Crystal; Space group; Theory; Formation energy [eV per atom]
Ag2HgTcF8 (silver mercury technetium fluoride); P2/m; r2SCAN; -1.8